Compound, Space group, Case, Theory, Remark, Result
BaNiN, Pnma, -, r²SCAN+DMFT at 600 K with no U on the anions, -, "∫σ_DMFT(ω)dω/∫σ_band(ω)dω for ħω below 0.5 eV 87 %; visible light transmittance of a 10 nm metal film (DMFT) 63 %; α_sol (flat surface, DMFT) 67.6 %; DMFT absorption coefficient at 5000 nm 16.4 per μm; reflectivity at 5000 nm (DMFT) 66 %; band gap in the paramagnetic state (DMFT optics) 0.0 eV"
La4GaSi3, Pmm2, -, DFT-r2SCAN, -, net spin moment 0.00 μ_B/atom
CaDyScSe4, P2/m, -, DFT-r2SCAN, -, shear elastic modulus 32 GPa; Young's modulus of elasticity 79 GPa
orthorhombic Ca-Au-Bi compound Ca3Au2Bi2 (151) surface, "Cmmm, orthorhombic", -, DFT-PBEsol, -, WF 3.48 eV
tetragonal calcium titanium oxide (CaTi4O9), "P4/n, tetragonal", -, DFT-r2SCAN, -, "lattice thermal conductivity along the a axis at 300 K from the Boltzmann transport equation with r2SCAN 6.11 W/m-K; lattice thermal cond. κ_latt ∥ b (T = 300 K, r2SCAN, Boltzmann eq.) 6.11 W/m-K; lattice thermal conductivity along the c axis at 300 K (BTE, r2SCAN) 4.10 W/m-K; phonon mean-free-path at a normalised accumulated thermal conductivity of 0.5 at 300 K (Peierls–Boltzmann equation, r²SCAN) 22.3 nm; average lattice thermal conductivity κL at 300 K without isotope scattering (Boltzmann transport equation, r2SCAN) 5.50 W/m-K; four-phonon scattering fraction for heat-carrying modes at 300 K from the Boltzmann transport equation with r2SCAN 4.8 %"
monoclinic iron aluminum germanide (Fe4AlGe), "C2/m, monoclinic", "wavelength: 633, thickness: 10", DFT-r2SCAN, -, b* 2; chroma in the L*a*b* color space 5; flat-surface solar absorptance 40 %; daylight transmittance at a film thickness of 10 nm 25 %; width of the hyperbolic energy window 0.00 eV; reflectance difference between polarizations at 633 nm 3 points
orthorhombic magnesium mercury selenide (MgHg2Se3), "Imm2, orthorhombic", temperature: 300, Boltzmann equation in PBEsol, without scattering by electrons, "average phonon thermal conductivity at 300 K from Boltzmann transport with the PBEsol functional 0.99 W/m-K; lowest directional κL at 300 K from the PBEsol phonon Boltzmann transport equation 0.78 W/m-K; ratio of κph in the most conductive direction to that in the least conductive (300 K, Boltzmann equation, PBEsol) 1.60"
Ti8C3N4, P4332, -, r²SCAN+rVV10, -, calculated band-gap energy 0.00 eV